Calculated properties

- gaseous Co(CO)2(NO)(OH2), name: aquadicarbonyl(nitrosyl)cobalt: G0W0@ωB97X-D3(BJ)//ωB97X-D3(BJ) (remark: not checked against measurements; spin-contaminated) binding energy of occupied level 7 (counted from the highest, with levels of like energy grouped) 9.4 eV, binding energy of occupied level 8 (counted from the highest, with levels of like energy grouped) 9.6 eV, binding energy of occupied level 9 (counted from the highest, with levels of like energy grouped) 14.2 eV, binding energy of occupied level 10 (counted from the highest, with levels of like energy grouped) 14.2 eV, binding energy of occupied level 11 (counted from the highest, with levels of like energy grouped) 14.7 eV, binding energy of occupied level 12 (counted from the highest, with levels of like energy grouped) 14.9 eV
- gaseous Fe(CO), name: carbonyliron: G0W0@ωB97X-D3(BJ)//ωB97X-D3(BJ) (remark: not checked against measurements; a ground state's spin is unsure) binding energy of occupied level 7 (counted from the highest, with levels of like energy grouped) 15.7 eV, binding energy of occupied level 8 (counted from the highest, with levels of like energy grouped) 16.1 eV, binding energy of occupied level 9 (counted from the highest, with levels of like energy grouped) 19.2 eV, binding energy of occupied level 10 (counted from the highest, with levels of like energy grouped) 35.1 eV
- gaseous Ni(Me-amd)2, name: bis(N,N'-dimethylacetamidinato)nickel: G0W0@ωB97X-D3(BJ)//ωB97X-D3(BJ) (remark: not checked against measurements) binding energy of occupied level 7 (counted from the highest, with levels of like energy grouped) 9.4 eV, binding energy of occupied level 8 (counted from the highest, with levels of like energy grouped) 10.3 eV, binding energy of occupied level 9 (counted from the highest, with levels of like energy grouped) 10.9 eV, binding energy of occupied level 10 (counted from the highest, with levels of like energy grouped) 11.2 eV, binding energy of occupied level 11 (counted from the highest, with levels of like energy grouped) 11.4 eV, binding energy of occupied level 12 (counted from the highest, with levels of like energy grouped) 11.7 eV
- gaseous TiMe2, name: dimethyltitanium: G0W0@ωB97X-D3(BJ)//ωB97X-D3(BJ) (remark: not checked against measurements) binding energy of occupied level 7 (counted from the highest, with levels of like energy grouped) 21.1 eV
- gaseous Ni(allyl)(hfac), name: (allyl)(hexafluoroacetylacetonato)nickel: G0W0@ωB97X-D3(BJ)//ωB97X-D3(BJ) (remark: not checked against measurements) binding energy of occupied level 7 (counted from the highest, with levels of like energy grouped) 11.5 eV, binding energy of occupied level 8 (counted from the highest, with levels of like energy grouped) 12.0 eV, binding energy of occupied level 9 (counted from the highest, with levels of like energy grouped) 12.5 eV, binding energy of occupied level 10 (counted from the highest, with levels of like energy grouped) 13.9 eV, binding energy of occupied level 11 (counted from the highest, with levels of like energy grouped) 13.9 eV, binding energy of occupied level 12 (counted from the highest, with levels of like energy grouped) 14.3 eV
- gaseous CrCp(CO)(NO), name: carbonyl(cyclopentadienyl)(nitrosyl)chromium: G0W0@ωB97X-D3(BJ)//ωB97X-D3(BJ) (remark: not checked against measurements; spin-contaminated) binding energy of occupied level 7 (counted from the highest, with levels of like energy grouped) 9.4 eV, binding energy of occupied level 8 (counted from the highest, with levels of like energy grouped) 10.0 eV, binding energy of occupied level 9 (counted from the highest, with levels of like energy grouped) 13.5 eV, binding energy of occupied level 10 (counted from the highest, with levels of like energy grouped) 13.8 eV, binding energy of occupied level 11 (counted from the highest, with levels of like energy grouped) 14.0 eV, binding energy of occupied level 12 (counted from the highest, with levels of like energy grouped) 14.2 eV
- gaseous Ru(cod)(CO)3, name: tricarbonyl(1,5-cyclooctadiene)ruthenium: G0W0@ωB97X-D3(BJ)//ωB97X-D3(BJ) (remark: not checked against measurements) binding energy of occupied level 7 (counted from the highest, with levels of like energy grouped) 11.4 eV, binding energy of occupied level 8 (counted from the highest, with levels of like energy grouped) 11.8 eV, binding energy of occupied level 9 (counted from the highest, with levels of like energy grouped) 12.4 eV, binding energy of occupied level 10 (counted from the highest, with levels of like energy grouped) 12.6 eV, binding energy of occupied level 11 (counted from the highest, with levels of like energy grouped) 12.9 eV, binding energy of occupied level 12 (counted from the highest, with levels of like energy grouped) 14.0 eV
- gaseous GaMeEt, name: ethyl(methyl)gallium: G0W0@ωB97X-D3(BJ)//ωB97X-D3(BJ) (remark: not checked against measurements) binding energy of occupied level 7 (counted from the highest, with levels of like energy grouped) 13.4 eV, binding energy of occupied level 8 (counted from the highest, with levels of like energy grouped) 13.9 eV, binding energy of occupied level 9 (counted from the highest, with levels of like energy grouped) 14.6 eV, binding energy of occupied level 10 (counted from the highest, with levels of like energy grouped) 15.2 eV, binding energy of occupied level 11 (counted from the highest, with levels of like energy grouped) 20.0 eV, binding energy of occupied level 12 (counted from the highest, with levels of like energy grouped) 21.9 eV
- gaseous CoHF2, name: difluorohydridocobalt: G0W0@ωB97X-D3(BJ)//ωB97X-D3(BJ) (remark: not checked against measurements) binding energy of occupied level 7 (counted from the highest, with levels of like energy grouped) 14.2 eV, binding energy of occupied level 8 (counted from the highest, with levels of like energy grouped) 14.5 eV, binding energy of occupied level 9 (counted from the highest, with levels of like energy grouped) 14.7 eV, binding energy of occupied level 10 (counted from the highest, with levels of like energy grouped) 14.9 eV, binding energy of occupied level 11 (counted from the highest, with levels of like energy grouped) 15.0 eV, binding energy of occupied level 12 (counted from the highest, with levels of like energy grouped) 15.1 eV
- gaseous ScCl3(PH3), name: trichloro(phosphine)scandium: G0W0@ωB97X-D3(BJ)//ωB97X-D3(BJ) (remark: not checked against measurements) binding energy of occupied level 7 (counted from the highest, with levels of like energy grouped) 22.8 eV, binding energy of occupied level 8 (counted from the highest, with levels of like energy grouped) 23.9 eV
- gaseous Nb(NtBu)H3, name: (tert-butylimido)trihydridoniobium: G0W0@ωB97X-D3(BJ)//ωB97X-D3(BJ) (remark: not checked against measurements) binding energy of occupied level 7 (counted from the highest, with levels of like energy grouped) 14.1 eV, binding energy of occupied level 8 (counted from the highest, with levels of like energy grouped) 15.4 eV, binding energy of occupied level 9 (counted from the highest, with levels of like energy grouped) 15.6 eV, binding energy of occupied level 10 (counted from the highest, with levels of like energy grouped) 17.8 eV, binding energy of occupied level 11 (counted from the highest, with levels of like energy grouped) 22.5 eV, binding energy of occupied level 12 (counted from the highest, with levels of like energy grouped) 23.0 eV
- gaseous SeMe(OtBu), name: (tert-butoxo)(methyl)selenium: G0W0@ωB97X-D3(BJ)//ωB97X-D3(BJ) binding energy of occupied level 7 (counted from the highest, with levels of like energy grouped) 13.3 eV, binding energy of occupied level 8 (counted from the highest, with levels of like energy grouped) 14.1 eV, binding energy of occupied level 9 (counted from the highest, with levels of like energy grouped) 14.8 eV, binding energy of occupied level 10 (counted from the highest, with levels of like energy grouped) 15.5 eV, binding energy of occupied level 11 (counted from the highest, with levels of like energy grouped) 16.0 eV, binding energy of occupied level 12 (counted from the highest, with levels of like energy grouped) 18.0 eV